Crystal; Symmetry; Functional; Result
Br6Na2TlV; P1; r2SCAN+U+rVV10; net magnetization 0.20 Bohr magnetons per atom
Ca2MgSr2; I4/mmm; r2SCAN; bulk modulus B 17 GPa